Computed values

| crystal | case | method | remark | result |
|---|---|---|---|---|
| amorphous SiO2 surface bearing 4.1 OH groups per nm² | reaction O-H* + MoF6 → O-MoF5* + HF at a full inhibitor layer of ethanol (bound by EtOH + OH* → C2H5O* + H2O; 3.4 per nm²), lateral cell area: 1.45 nm² | r2SCAN+rVV10 | one patch of a glass that a learned potential made; the slab has a lower form | net Bader charge of the reacting O atom at the TS -1.37 e; net Bader charge of the reacting H atom at the TS 0.70 e; net Bader charge of the reacting Mo atom at the TS 3.18 e; net Bader charge of the reacting F atom at the TS -0.69 e |
| InGaZnO4 in a low-density amorphous state at 5.53 g/cm³ | O atom (bonded to 2 In, 1 Ga and 1 Zn; to 1 In, 1 Ga and 1 Zn without the defect; 2.35 Å from the defect) at interstitial H (charge -1; as H on metal; nearest metals Zn at 1.7 Å, Ga at 1.8 Å, Zn at 2.2 Å, Ga at 2.9 Å and Ga at 3.1 Å) | r2SCAN | not checked against measurements; a learned potential made the glass; usually not the lowest form at this charge; without the cell's charged background, about 0.2 eV higher per unit of positive charge; with the core hole its sign may differ | initial-state contribution to the O 1s binding energy shift from the average over O atoms in the defect-free film -0.24 eV; initial-state contribution to the O 1s binding energy shift, referenced to the same atom with no defect present -0.31 eV |